Simulation summary

formula	system	theory	remark	solution energy (taking up fluorite CeO2 and giving off monoclinic HfO2) [eV per Ce]	change on doping in the vacuum-level step (face near the dopants minus far face) [eV]
t-HfO2 (101) slab in vacuum (P42/nmc, 6 cation layers)	indexed on a 3.6 × 3.6 × 5.2 Å cell, bare, doped with 1 Ce for Hf per 45 Å² cell, dopants in the second cation layer	PBEsol on r2SCAN+rVV10 geometries	not checked against measurements; the doped film is only metastable	0.293	-0.01